{"formula": "monoclinic ZrO2", "case": "vanadium incorporated on the Zr sublattice, charge +1, atom: Zr with 7 O at 2.04 to 2.34 Å, 3.9 Å from the defect", "xc": "HSE06 ΔSCF on r2SCAN geometries", "remark": "such values missed their lab check, which had only other elements", "Zr 3d core-level binding energy shift from the defect-free crystal [eV]": 0.42}
{"formula": "complex formation equilibrium NH3 + [Ru(NH3)(H2O)5]²⁺ ⇌ [Ru(NH3)2(H2O)4]²⁺ + H2O in aqueous medium", "xc": "PBE0-D3(BJ)/SMD//B3LYP-D4 with 12 explicit outer waters", "remark": "the same calculation in ωB97M-V/SMD missed its lab check; the method's mean absolute error on like measurements is 2.2 log units", "base-10 logarithm of the binding constant K at 25 °C": 8.8}
{"formula": "Co(acac)2 adsorbed on the Co(0001) surface", "case": "acac: acetylacetonate", "xc": "rev-vdW-DF2", "remark": "this method missed its lab check on binding energies", "harmonic Gibbs free energy of adsorption at 10 Pa and 200 °C [eV]": -0.97, "harmonic Gibbs free energy of adsorption at 10 Pa and 300 °C [eV]": -0.62, "harmonic Gibbs free energy of adsorption at 10 Pa and 400 °C [eV]": -0.28}
{"formula": "the aqueous oxidation of the Si-C bond of SiF3-CH3 (a cluster model of a low-k organosilicate) by H2SO5", "case": "3 further explicit waters, etchant at 1 mol/L, its parts already together, an alternative to the lowest path found, one-step oxidation", "xc": "ωB97M-V/C-PCM//B3LYP-D4", "remark": "this method missed its lab check; probably too high, as this functional overestimates saddles with a long O-O bond", "ΔG‡ at 25 °C (maximum rise in G from the reactants or any prior minimum) [kJ/mol]": 186.8}
{"formula": "monoclinic HfO2", "sg": "P2_1/c", "case": "Rh at an interstitial site (Rh(i)), μ_tot(q = +4) = 1 μB, μ_tot(q = +3) = 0 μB", "xc": "r2SCAN meta-GGA", "remark": "an unsure charge correction; one charge would lose its carrier to a band; such values missed their lab check", "effective phonon energy ħΩ in charge state +4, along the +4/+3 configuration coordinate [meV]": 33, "energy released on relaxing charge state +3 from the equilibrium geometry of charge state +4 to its own [eV]": 0.69, "Huang–Rhys factor in charge state +3, starting from the geometry of charge state +4": 15, "effective phonon energy ħΩ in charge state +3, along the +4/+3 configuration coordinate [meV]": 35, "PL FWHM (0 K, electron capture, initial charge +4) [eV]": 0.47}
{"formula": "Y-substituted wurtzite Al0.75Sc0.25N (16.7% cation-site substitution)", "case": "no applied stress, one quasirandom Al28Sc12Y8N48 supercell, single-domain homogeneous reversal by way of the h-BN-type structure", "xc": "DFT-LDA", "switched charge density along c divided by two (Ps) [μC cm⁻²]": 98.1}
{"formula": "gas-phase dissociative electron attachment e⁻ + Si(allyl)F3 → SiF3 + allyl⁻", "xc": "r2SCAN-D4//ωB97X-D3(BJ)", "remark": "not checked against measurements", "thermochemical threshold Eth(0 K) [eV]": 2.89}
{"formula": "low-density amorphous InGaZnO4 (5.53 g/cm³)", "case": "O atom (bonded to 2 In and 1 Ga at 1.85 to 2.11 Å), quenched, defect-free, sample ID 7", "xc": "LAK on r2SCAN geometries", "remark": "such values missed their lab check; a learned potential made the glass", "C_Q(¹⁷O) [MHz]": 3.59}
{"formula": "*CH2CHC(O)CHC + *O → *CHCHC(O)CHC + *OH on Ru(0001)", "xc": "harmonic transition-state theory on RPBE//rev-vdW-DF2", "base-10 logarithm of the per-site forward rate constant in s⁻¹ at 200 °C and unit coverages": -4.1, "base-10 logarithm of the per-site forward rate constant in s⁻¹ at 300 °C and unit coverages": -1.1, "base-10 logarithm of the per-site forward rate constant in s⁻¹ at 400 °C and unit coverages": 1.0, "log10 of the reverse rate constant in s⁻¹ at 300 °C, per site at unit coverages": 2.9}
{"formula": "Ti2CN", "sg": "I41/amd", "case": "Ru migration by the vacancy mechanism, an ordered alloy, on Ti's site, paired with a vacancy of Ti", "xc": "PBEsol on r2SCAN geometries", "remark": "not checked against measurements", "solute–vacancy binding enthalpy at 0 K (positive when the pair is bound) [eV]": 0.30}
{"formula": "wurtzite GaN", "case": "F-F pair (F(i)–F(N)), charge +1, atom: Ga with 3 N at 1.90 to 1.91 Å and 1 F at 1.93 Å, 1.9 Å from the defect", "xc": "r2SCAN ΔSCF", "remark": "such values missed their lab check, which had only other elements", "Ga 2p core-level binding energy shift from the defect-free crystal [eV]": 1.01, "initial-state component of the gallium 2p XPS chemical shift, referenced to the defect-free host [eV]": 0.90, "final-state contribution to the Ga 2p core-level shift relative to the perfect crystal [eV]": 0.11}
{"formula": "aqueous conversion of [MoO2(C2H2O4)(C2O4)(OH)]⁻ (distorted octahedral, singlet, ligand bound by 3 carboxyl O, protonated at carboxyl O ×2) to [MoO2(C2HO4)(C2O4)(H2O)]⁻ (octahedral, singlet, ligand bound by 3 carboxyl O, protonated at carboxyl O)", "case": "balanced by liquid water; ligand, in any protonation state: oxalate", "xc": "r2SCAN-D4/SMD//B3LYP-D4 with no outer waters", "remark": "not checked against measurements", "change in standard Gibbs free energy at 25 °C [kJ/mol]": 6.1}
{"formula": "hexagonal AlN", "sg": "P6_3mc", "case": "(01-12) cleavage, wurtzite structure, a corrugated cut whose sides interlock by 0.61 Å, with N outermost on both sides", "xc": "r2SCAN meta-GGA", "remark": "not checked against measurements; may depend on the slab's thickness; this cut was chosen for its relaxed work, and a flat one may break fewer bonds", "rigid decohesion energy (sum over both surfaces, no relaxation) [J/m²]": 9.09, "rigid decohesion energy per bond crossing the cleavage plane [eV]": 3.23}
{"formula": "lone Sr atom on a substrate-free pristine 1H-TaS2 single layer", "case": "at the saddle point for penetration through the sheet", "xc": "rev-vdW-DF2", "perpendicular distance from the mid-plane of the sheet [Å]": 0.56, "Bader partial charge of strontium [e]": 1.34, "Hirshfeld spin moment of Sr [Bohr magnetons]": 0.00, "total spin magnetic moment [Bohr magnetons]": 0, "shortest Sr-S distance [Å]": 2.65, "shortest Sr-Ta distance [Å]": 3.21}
{"formula": "GaAs (F-43m) with C on 3.12% of the As sites (6.9×10²⁰ cm⁻³)", "case": "periodic array of neutral dopants, at the undoped r2SCAN lattice, no spin-orbit coupling", "xc": "r2SCAN meta-GGA", "remark": "the same calculation in HSE06 missed its lab check", "calculated band gap change of the undoped host at the same hole concentration in a jellium background [eV]": 0.006, "optical band gap widening (undoped host, same hole concentration, jellium background) [eV]": 0.422, "hole optical effective mass (undoped host, same hole concentration, jellium background) [m_e]": 0.411, "unscreened plasma energy of the undoped host at the same hole concentration with a jellium background [eV]": 1.52}
{"formula": "amorphous SiO2 with 4.1 OH per nm²", "case": "band of the O-H stretch of hydrogen-bonded OH bonded to Si (the higher in wavenumber of 2 such; one mode per cell) at the reacting site before the step O-SiHCl2* + H2O → O-SiHCl(OH)* + HCl (earlier: SiHCl3 binds at O-H and loses Cl as HCl), 1.5 nm² cell", "xc": "r2SCAN+rVV10", "remark": "not checked against measurements; one small patch, and a learned potential made the glass", "IR intensity per cell with the field normal to the surface [km/mol]": 18}
{"formula": "V_O–N complex near the a-HfO2/a-InGaZn4O7 interface", "case": "1.8 Å from interface 1 on the amorphous InGaZn4O7 side", "xc": "HSE06 hybrid DFT", "remark": "one site in one model", "total spin moment in charge state 0 [Bohr magnetons]": 1, "distance from the N atom to its nearest bonded neighbor, Ga, in the 0 charge state [Å]": 1.875, "IAO atomic charge of N for the defect in charge state 0 [e]": -0.88, "largest Hirshfeld atomic magnetic moment, on N, in charge state 0 [Bohr magnetons]": 0.75}
{"formula": "single Zn atom on freestanding graphene with an alternating N/O-substituted divacancy of 4 rim atoms", "case": "at the site of strongest binding", "xc": "r2SCAN+rVV10", "perpendicular distance from the mid-plane of the sheet [Å]": 0.00, "Bader partial charge of zinc [e]": 1.29, "Hirshfeld spin moment of Zn [Bohr magnetons]": 0.00, "total spin magnetic moment [Bohr magnetons]": 0, "shortest Zn-N distance [Å]": 1.89, "shortest Zn-O distance [Å]": 1.99}
{"formula": "otherwise H-covered 4H-SiC(11-20)", "case": "reaction H(g) + Cl* → HCl(g) (abstraction by a radical) at a surface Si atom, neighbouring C capped by H, 1.07 nm² simulation cell", "xc": "RPBE//r2SCAN+rVV10", "remark": "r2SCAN+rVV10 missed its lab check on barriers", "energy barrier measured from the adsorbed state [eV]": 0.25, "ΔETS with reactants at infinite separation as reference [eV]": 0.33, "backward barrier from the adsorbed products [eV]": 0.55, "overall reaction barrier, maximum energy rise from any state to a subsequent state, including product desorption [eV]": 0.33}
{"formula": "zinc blende BP", "case": "La incorporated on the B sublattice (La(B))", "xc": "HSE06 hybrid DFT", "remark": "not converged with the cell's size; unreliable, as a larger cell changes the relaxation energy greatly", "average phonon energy ⟨ħω⟩ for electron trapping at a defect of charge +1 [meV]": 52}
{"formula": "electron-induced heterolytic cleavage of gas-phase Ti(NH2) into the Ti cation and the NH2 anion", "xc": "r2SCAN-D4//ωB97X-D3(BJ)", "remark": "not checked against measurements", "thermochemical threshold Eth(0 K) [eV]": 9.57}
{"formula": "monoclinic Ga2O3", "case": "Ba incorporated on the Ga sublattice (Ba(Ga)), 4i site, CN = 4 (O), d_avg = 1.85 Å, each μ equal to that of the pure element", "xc": "rev-vdW-DF2 with HSE06 band edges", "remark": "not converged with the cell's size; not checked against measurements", "defect formation energy at mid-gap [eV]": 2.98, "equilibrium charge state for a mid-gap Fermi level [e]": -1}
{"formula": "gas-phase dissociation GaCpMe → GaCp + CH3", "xc": "ωB97M-V//ωB97X-D3(BJ)", "remark": "not checked against measurements", "bond strength (BDE, 0 K) [eV]": 0.24}
{"formula": "Cu2O(100) slab with 5.6 bridge-bonded OH per nm² (native Cu oxide model)", "case": "reaction O-H* + Ru(cymene)(chd) → O-Ru(cymene)(chd·H)* (Ru(cymene)(chd) = (1,3-cyclohexadiene)(p-cymene)ruthenium), 1.43 nm² periodic slab, gas held at 10 Pa", "xc": "transition-state theory on rev-vdW-DF2//r2SCAN+rVV10", "remark": "this method missed its lab check on sticking probabilities; a lower path may exist; crowded by its periodic images; the product can fall back, so it assumes a further step that takes 1 s", "log10 of the net turnover frequency in s⁻¹ at 150 °C, neglecting competing reactions": -15.6, "log10 of the net turnover frequency in s⁻¹ at 250 °C, neglecting competing reactions": -15.8, "log10 of the net turnover frequency in s⁻¹ at 350 °C, neglecting competing reactions": -15.9, "log10 of the net turnover frequency in s⁻¹ at 450 °C, neglecting competing reactions": -16.0}